Calculated properties

* Si2CN4 (space group Aea2), W on Si's site: HSE06 hybrid DFT nearest-neighbor W-N distance (charge state +2) 1.83 angstrom, magnitude of the W displacement from its lattice site for defect charge +2 0.07 angstrom, nearest-neighbor W-N distance (charge state +1) 1.88 angstrom, magnitude of the W displacement from its lattice site for defect charge +1 0.17 angstrom, nearest-neighbor W-N distance (charge state 0) 1.91 angstrom, magnitude of the W displacement from its lattice site for defect charge 0 0.28 angstrom
* one Sn adatom at the triangular-microfaceted B step of the Ir(111) surface: RPBE (remark: the same calculation in r2SCAN+rVV10 missed its lab check on metal adatoms) adsorption energy at the step foot, relative to the free atom (negative = bound) -4.705 eV
* clean (110) surface of InP, reaction Zn(C2H5)2(g) → ZnC2H5* + C2H5* (dissociative adsorption; ZnC2H5 goes to the P atom and C2H5 to the In atom) at two top atoms that face each other across a trough (bare In and bare P), 1.47 nm² cell: r²SCAN+rVV10 (remark: so low a frequency is only rough) TS imaginary frequency (lower bound) 185 cm-1
* amorphous In-Ga-Zn-O (In:Ga:Zn = 1:2:1), Zn atom (bonded to 4 O; to 5 O without the defect; 2.46 Å from the defect) at an O vacancy (charge +2; the missing O was bonded to 2 Ga and 2 Zn; nearest metals Ga at 2.1 Å, Zn at 2.2 Å, Zn at 2.5 Å, Ga at 2.6 Å and Ga at 3.4 Å): HSE06 on r²SCAN geometries (remark: such values missed their lab check; a learned potential made the glass) ⁶⁷Zn C_Q 21.4 MHz
* single Mg adatom at a close-packed step on the V(110) surface: transition-state theory on r²SCAN+rVV10 with PBEsol's prefactor (remark: this method missed its lab check on barriers; the search for paths was incomplete; a saddle lies slightly off the traced path) Γ_edge per path for hops along the step foot at 25 °C 3.1e+09 s⁻¹, Γ_edge per path for hops along the step foot at 100 °C 1.2e+10 s⁻¹, Γ_edge per path for hops along the step foot at 250 °C 5.5e+10 s⁻¹
* zirconium at the coincidence-lattice interface of ruthenium (0001) with the titanium-terminated (111) face of TiN, one solute atom per 1.01 nm², matched at 16:13 surface cells, rotated by 13.9°, TiN strained by 0.3% and 0.3%: r2SCAN meta-GGA (remark: not checked against measurements; an idealized interface, with no sites tried inside the TiN; the conductor would break within itself first) ΔE_seg (free surface) for a solute moving from a bulk Ru substitutional site onto the Ru fracture surface, negative if bound -1.59 eV
* c-boron nitride, substitutional Zn on the B site, charge +1, spin 1, about C3v symmetry, nucleus: Zn with 4 N at 1.79 to 1.83 Å, part of the defect, 1.83 Å from the atom with the most spin: r²SCAN on HSE06 geometries ⁶⁷Zn electric quadrupole coupling e²qQ/h -38.5 MHz, Voronoi spin population of the atom 0.135 electrons
* polar orthorhombic (Pca21) HfO2 with Y on 6.25% of the cation sites and compensating vacancies on 1.56% of the O sites, clamped to the polar phase's (001) plane at +3% biaxial strain, in its own lowest orientation, one quasi-random Hf30Y2O63 cell: r²SCAN+rVV10 (remark: not checked against measurements) shortest edge length of the pseudo-cubic unit cell 4.948 angstrom, intermediate pseudo-cubic cell parameter 5.185 angstrom, largest of the three pseudocubic cell lengths 5.402 angstrom
* alpha-aluminum oxide (space group R-3c), C–La defect pair (C_Al–La_Al), charge +1: r2SCAN meta-GGA (remark: such values missed their lab check) initial-state chemical shift of the oxygen 1s binding energy for one atom 3.7 Å from the centre of the defect, referenced to the perfect lattice 0.54 eV, initial-state chemical shift of the oxygen 1s binding energy for one atom 4.2 Å from the centre of the defect, referenced to the perfect lattice 0.52 eV
* dissociation step [Bi(SO4)(H2O)6]⁺ = [Bi(SO4)(OH)(H2O)5] + H⁺ (aqueous), ligand, in any protonation state: sulfate: ωB97M-V/SMD//B3LYP-D4 with no outer waters and a literature proton hydration energy (remark: this method missed its lab check; the method's mean absolute error on like measurements is 4.1 log units) acid ionization constant (pK_a) at 25 °C -0.1, standard reaction Gibbs energy at 25 °C -0.4 kJ/mol
* amorphous ternary oxide containing indium and zinc in a mole ratio of 2 to 1, O atom (of a hydroxyl; neighbours In at 2.21 Å (which has 6 O), In at 2.27 Å (5 O); H at 0.970 Å; 0.97 Å from the defect) at interstitial H (charge -1; as a hydroxyl; nearest metals Zn at 2.3 Å, In at 2.5 Å, In at 2.7 Å, In at 2.8 Å and In at 2.9 Å): LAK ΔSCF on r²SCAN geometries (remark: a learned potential made the glass; it may ionize in a larger cell; metals trap two of the electrons, and in HSE06 such forms are almost never as stable as charge +1; without the cell's charged background, about 0.2 eV higher per unit of positive charge) E_B(O 1s) − ⟨E_B(O 1s, defect-free film)⟩ 1.23 eV
* α-cristobalite SiO2(101) with 4.9 single silanols per nm², band of the bend of OH bonded to La and Si (the 3rd highest in wavenumber of 3 such; one mode per cell) at the reacting site after the step La-O-H* + HfCl4 → La-O-HfCl3* + HCl (earlier: LaCp3 binds at O-H and loses Cp as CpH, then H2O replaces the grafted group's Cp with OH, releasing CpH (twice)), 1.6 nm² cell: rev-vdW-DF2 (remark: not checked against measurements; the product may have lower forms) integrated IR absorption intensity per cell, polarised along the surface normal 1.1 km/mol
* a Si vacancy near the interface of SiO2 on 4H-SiC(1-100), 1.1 Å into the 4H-SiC from interface 2, at a site bonded to 3 C + 1 O: HSE06 hybrid DFT (remark: one site in one model; a metastable level; the defect moves or rebonds away from this site; includes a wider rearrangement of the stack; its rebonding leaves an atom further out short of a bond; a broken-symmetry spin state; this method missed its lab check; includes rebonding) vertical (0 → -1) level relative to the valence band maximum of 4H-SiC 2.99 eV, relaxation energy after the vertical transition from charge 0 to -1 0.45 eV, vertical (-1 → 0) level relative to the valence band maximum of 4H-SiC 1.16 eV, relaxation energy after the vertical transition from charge -1 to 0 1.38 eV, configuration coordinate displacement ΔQ for the 0/-1 transition 16.0 amu^½ Å
* CH3OH(ads) → CH2OH(ads) + H(ads) on Mo(321) at a Br precoverage of 6.3 nm⁻², 1.11 nm² cell: r²SCAN+rVV10//rev-vdW-DF2 (remark: not checked against measurements; the layer rearranges into a higher form than its reference, and a lower one may exist) reaction energy E_rxn, non-interacting separate adsorbates 0.01 eV
* wurtzite-type ZnO with sodium substituted on 4.17% and indium on 4.17% of the cation sites, stress-free, one quasi-random Zn44Na2In2O48 cell: HSE06 on r²SCAN+rVV10 geometries (remark: this method missed its lab check) theoretical band gap (counting any defect levels) 2.39 eV
* amorphous ternary oxide containing indium and gallium in a mole ratio of 1 to 5, H atom (nearest O at 0.982 and 2.42 Å; its O has Ga at 1.92 Å (which has 3 O), In at 2.13 Å (6 O)) at an O vacancy with one H 3.1 Å away (charge 0; as a hydroxyl; the missing O was bonded to 1 In and 2 Ga; the metals nearest to the vacant site are Ga at 1.5 Å, Ga at 1.5 Å, Ga at 3.0 Å, In at 3.0 Å and In at 3.4 Å): LAK on r²SCAN geometries (remark: a learned potential made the glass; this form is never the stable one in HSE06) s-orbital spin population in the atom's PAW sphere -0.007 electrons
* monoclinic hafnia, C–La defect pair (C_O–La_Hf), in its lowest form at each charge: HSE06 hybrid DFT (remark: not checked against measurements) acceptor ionization energy (0/−) 3.25 eV, linear pressure coefficient of ε(0/-1) − E_VBM -8 meV/GPa, pressure coefficient of E_C − ε(0/-1) 9 meV/GPa
* atomic Cl on the Si/Ti-terminated C54-TiSi2(131) surface, axes a < b < c, 1.4 Cl atoms/nm², most stable site: rev-vdW-DF2 Cl vibrational frequency (lowest of three modes, frozen lattice) 27 cm-1, second lowest of the three Cl normal-mode frequencies in a rigid host 44 cm-1, wavenumber ν̃ of the highest of three localised chlorine vibrations in a static lattice 305 cm-1
* one sulfur atom introduced into the amorphous TaN structure, in one cell, at the most stable site, with nearby atoms Ta 2.45, Ta 2.50, Ta 2.55, Ta 2.61, N 2.67, Ta 2.69, N 2.73, Ta 3.06 Å away: r2SCAN meta-GGA (remark: a most stable site has a host atom moved to another place, and a lower one may have been missed; a learned potential made the glass) S vibrational frequency (frozen host, lowest of three modes) 236 cm-1, middle of the three S normal-mode frequencies in a rigid host 325 cm-1, wavenumber of the highest of three localised sulfur modes in a rigid host 399 cm-1
* silicon (space group Fd-3m), positive (interstitial-type) Frank partial with an V interstitial, Burgers vector 1/3⟨111⟩, line along ⟨110⟩, fault plane (111), core structure: 5/7 ring, with every atom fourfold, one defect per 15.4 Å of line: dielectric-dependent r²SCAN hybrid on r²SCAN geometries (remark: the same calculation in r2SCAN missed its lab check) dislocation binding energy with the Fermi level at the middle of the band gap, positive if attractive, defect charge +1 in the bulk and 0 at the dislocation core 0.57 eV
* wurtzite aluminum nitride (space group P63mc), C–vacancy defect pair (C_N–V_Al), net spin 0 μB at charge -2 and 1 μB at charge -3, in a metastable form at charge -2: r2SCAN meta-GGA (remark: the pair isn't bound at some charges; such values missed their lab check) lattice relaxation energy in charge state -2, starting from the relaxed structure of charge state -3 0.52 eV, Huang–Rhys S of the final charge state -2 after a vertical transition at the geometry of charge state -3 9.2, effective mode energy in charge state -2, one-dimensional -2/-3 configuration coordinate 44 meV, lattice relaxation energy in charge state -3, starting from the relaxed structure of charge state -2 0.55 eV, Huang–Rhys S of the final charge state -3 after a vertical transition at the geometry of charge state -2 9.6, effective mode energy in charge state -3, one-dimensional -2/-3 configuration coordinate 45 meV
* second intermediate for Si-N bond breaking in wet etching of silicon nitride by aqueous HF2⁻ (cluster model Si(OH)3-NHSiH3), 2 further explicit waters, etchant at 1 mol/L, associative path; at this point: adduct: B3LYP-D4/C-PCM distance between the central Si and the leaving N 1.987 angstrom, internuclear separation R(Si–F) of the new bond 1.710 angstrom, angle between the newly formed bond and the leaving-group bond 175 °
* pristine (0001) facet of Ti, ordered monolayer of the amine C8H19N (R-NH2 → RNH2*, R = octyl), 3.85 molecules per nm², 2 per cell: rev-vdW-DF2 (remark: this kind of calculation missed its lab check; r2SCAN+rVV10's magnetism here may be an artefact; such tilts were far too large; without spin, though the layer may be magnetic) average chain tilt angle with respect to the surface normal 50 °
* AlAs (F-43m) at 6.25% Zn occupancy of the Al site (1.4×10²¹ Zn atoms per cm³), periodic array of neutral dopants, at the undoped r2SCAN lattice, no spin-orbit coupling: r2SCAN meta-GGA (remark: not checked against measurements) hole Fermi energy measured down from the top of the valence band 0.201 eV, Fermi level position below the conduction band minimum 1.959 eV
* alpha-gallium nitride, Sn–vacancy defect pair (Sn_Ga–V_Ga), charge 0, spin 1, about Cs symmetry, nucleus: N with 3 Ga at 1.92 to 1.93 Å, with the most spin, mean of 2 alike: HSE06 hybrid DFT principal component of A(¹⁴N) with the smallest absolute value -0.84 MHz, intermediate-magnitude principal value of the ¹⁴N hyperfine tensor -0.97 MHz, principal ¹⁴N hyperfine coupling constant of largest magnitude 57.5 MHz, core polarisation term of the ¹⁴N isotropic HFCC -19.9 MHz
* SiH2Cl2 on CoSi2(111), Si termination, precovered with 3.4 (EtCp) per nm², 1.49 nm² cell: RPBE//rev-vdW-DF2 (remark: the same calculation in rev-vdW-DF2 missed its lab check on clean surfaces; the layer has a lower arrangement that the search missed) E_ad (negative = bound) 0.25 eV
* non-crystalline InGaZnO4, O atom (bonded to 1 In, 1 Ga and 2 Zn; 2.78 Å from the defect) at an O vacancy with one H 2.7 Å away (charge -1; as H on metal; the missing O was bonded to 1 In and 3 Zn; the metals nearest to the vacant site are In at 1.4 Å, Zn at 2.2 Å, Zn at 2.4 Å, Zn at 3.0 Å and In at 3.2 Å): HSE06 on r²SCAN geometries (remark: such values missed their lab check; a learned potential made the glass; metals trap two of the electrons, and in HSE06 such forms are almost never as stable as charge +1; includes a lasting rearrangement of the glass) ¹⁷O quadrupolar coupling constant C_Q 3.88 MHz
* unsupported 6-cation-layer (001) slab cleaved from ferroelectric o-Hf0.5Zr0.5O2 (Pca21), polar axis c, Hf and Zr in alternate planes, with 1 × (F⁻ added on the positive face and H⁺ added on the negative face) per 26 Å² cell: LDA on r²SCAN+rVV10 geometries (remark: not checked against measurements; rough, as the bare film leaves this phase) reaction energy relative to the bare film per pair of charges added to the surfaces, with uptake of HF (negative if favorable) -1.579 eV
* Ge–Ge bond rupture on H₂O attack in aqueous medium (germanium represented by the cluster GeH2(GeH3)–GeH3), 1 further explicit water, in pure water, direct path with no adduct: ωB97M-V/C-PCM//B3LYP-D4 (remark: this method missed its lab check; the change with temperature is unreliable; a lower path may exist; ωB97M-V's barriers for Ge and SiGe are far above those from measured etch rates) per-bond log10 TST rate (rate in s⁻¹) in water alone at T = 80 °C -16.5, per-bond log10 TST rate (rate in s⁻¹) in water alone at T = 160 °C -12.2
* oxygen vacancy near the a-HfO2/a-SiO2 interface (model 2), 1.2 Å into the amorphous SiO2 from interface 1, total charge 0, reaction: Si-Si + HF → Si-F + H-Si: HISS (remark: one path at one site in one model; an end point may not be fully relaxed; may include a change elsewhere in the stack; the products have a lower arrangement; not checked against measurements) back-reaction barrier, E_b,rev 2.19 eV
* uncoated NiAl(110) substrate, ordered monolayer of the sulfonic acid C8H18O3S (R-SO3H → RSO3* + ½ H2, R = octyl): rev-vdW-DF2 (remark: not checked against measurements; a small difference, which magnifies errors) reaction energy per additional molecule as coverage goes from 3.46 to 4.33 nm⁻² (negative if favourable) -2.4 eV
* amorphous ternary oxide containing gallium and zinc in a mole ratio of 5 to 1, Ga atom (bonded to 4 O; 3.74 Å from the defect) at an O vacancy holding two H (charge 0; as two H on metals; the missing O was bonded to 3 Ga; nearest metals Ga at 1.9 Å, Ga at 2.1 Å, Ga at 2.6 Å, Ga at 3.0 Å and Ga at 3.4 Å): LAK on r²SCAN geometries (remark: such values missed their lab check; a learned potential made the glass) ⁷¹Ga quadrupole coupling C_Q (eQV_zz/h) -23.0 MHz